Calculations on a regular Al-O bond near the interface of an amorphous Al2O3 film on monolayer MoS2 (2.1 Å into the amorphous Al2O3 from interface 1, total charge 0, reaction: Al-O + H2 → Al-H + H-O) with RPBE (remark: one path at one site in one model; may include a change elsewhere in the stack; the end differs between HSE06 and r2SCAN; not checked against measurements) yield a reverse barrier of 0.53 eV and an energy of reaction (final minus initial state) of 1.09 eV. With r2SCAN, we obtain for Ge interstitial in a-Ta2O5 (q = +2, midgap Fermi level, mean over the most stable site in each supercell) (remark: not checked against measurements; a learned potential made the glass) an insertion energy relative to bulk Ge of -0.73 eV and a solution energy referenced to the isolated Ge atom of -4.61 eV.